DFT results

TaI5 adsorbed on Al-terminated Al3Ta(110) precovered with 5.7 I per nm², 1.4 nm² cell by rev-vdW-DF2 → longest Ta-I bond length within the adsorbate 2.73 Å